{"formula": "Ti substituting for Cu at the Σ5 (210)[001] symmetric tilt grain boundary in fcc Cu", "case": "one Ti atom per 0.14 nm² of boundary, pulled along its normal at 0 K with the lateral lattice held, 30-site bicrystal 3.6 Å across at its narrowest with boundaries 12 Å apart, strain counted from the clean bicrystal's length", "xc": "r2SCAN", "distance between the Cu-Ti neighbours that the load stretches most (at 0% strain) [Å]": 2.81, "centre-to-nearest-nucleus radius of the biggest void at 0% elongation [angstrom]": 1.8}